DFT results

rVV10 gives an isolated sheet of 2H-tantalum disulfide (space group #194) (1 layer) a cleavage energy of 0.48 J/m².